Q: What does r²SCAN give for In3GaP4 in Amm2, orthorhombic (remark: without LO-TO splitting)?
A: The maximum zone-center phonon frequency (no LO-TO splitting) is 346 1/cm.